Simulation summary

Ti₂W₃ [#166] was studied in r²SCAN+SOC, where its theoretical band gap equals 0.0 eV.
GaAl3P4 [P3m1] was studied in DD-PBE0, where its theoretical band gap equals 2.4 eV.